IrO₂ (No. 136) by r²SCAN -> mean net Bader charge per Ir atom 1.75 e, mean net Bader charge per O atom -0.87 e